Calculated properties

The (110) surface of Cd2SSe [P4/mmm] (5.5 Å film) was studied in DFT-PBEsol, where its calculated Eg (direct) equals 1.547 eV.
rhombohedral OsPt4 [R-3m] was studied in rev-vdW-DF2, where its density of states N(E) averaged over approximately EF ± 0.4 eV equals 1.146 states/eV per atom.
Within PBE+D3(BJ), monoclinic In2SeS [Cm] is found to have a formation energy from the elements of -0.55 eV per atom.
Within DFT-r2SCAN, TiRu2GeO8 [Immm] is found to have a net magnetization of 0.33 Bohr magnetons per atom.
Within DFT (LDA), orthorhombic AgBiTeCl2 [Cmcm] (remark: doubtful: it includes the strain energy of another functional's geometry) is found to have a formation energy from the elements of -0.58 eV per atom.
A (100) slab of monoclinic CsAg3S2 [C2/m] (film thickness 14.6 Å) was studied in DFT-r2SCAN, where its E_vac − E_VBM equals 4.04 eV.
Within EAM (force field), PdAu3 [Fm-3m] is found to have a V/N of 16.6 Å3/atom.
Within GFN1-xTB (tight binding), trigonal WMoS3Se [P3m1] (remark: doubtful: it relaxed to a cell whose proportions differ from the given one's by over 8%) is found to have a calculated largest eigenvalue gap in the neighborhood of the Fermi level of 0.707 eV and a calculated energy separation between the highest filled and lowest empty states of 0.707 eV.
A (010) slab of monoclinic InGa5P6 [Cm] (film thickness 5.8 Å) was studied in DFT-r2SCAN, where its electron affinity equals 5.07 eV.
Within DFT-PBEsol, L10 PdNi is found to have a net magnetization of 0.53 Bohr magnetons per atom.
Within DFT-PBEsol, Sn_Ge in cubic GeC7 [P-43m] (1 of 8 replaced) (remark: doubtful: it includes the strain energy of another functional's geometry) is found to have a substitution energy E_sub of 4.86 eV.
Within DFT-PBE, the (10-10) surface of Ti4Al2CN [P-3m1] (13.1 Å film) is found to have a surface energy σ of 2.55 J/m2.